Computed values

Ta8CdSr3O24 (P2) was studied in HSE06, where its calculated band gap equals 5.98 eV.
Within r²SCAN, PtNi2O4 (Cmmm) is found to have a largest atomic moment of 1.61 μB, a magnetisation of 0.00 T and a lead of parallel spins over the best other order of -133 meV per magnetic atom.
Within r²SCAN, IrAu4Zn5 (Amm2) is found to have a density of 14.27 g/cm³, an energy above competing phases of 4 meV/atom, a cohesive energy of 3.04 eV/atom and a states at Fermi level of 0.27 per eV per atom.
Within r2SCAN+rVV10, BeBrF (C2221) is found to have a magnetic moment of 0.00 μB/atom.